DFT results

CFe₃Sc [Pm3̄m, No. 221]
functional: DFT (r2SCAN)
states at the Fermi level per eV per atom of its element (Sc 3d): 0.44
states at the Fermi level per eV per atom of its element (Fe 3d): 0.81
states at the Fermi level per eV per atom of its element (C 2p): 0.091